DFT results

Formula  System  Method  Remark  Initial-state O 1s binding-energy shift (relative to its element's mean in the defect-free film) [eV]
low-density amorphous InGaZnO₄ (5.24 g/cm³)  O atom (neighbours Ga at 1.91 Å (which has 4 O), Zn at 1.95 Å (4 O), In at 2.17 Å (5 O)), quenched sample no. 1, free of defects  r²SCAN  not checked against measurements; a learned potential made the glass  0.46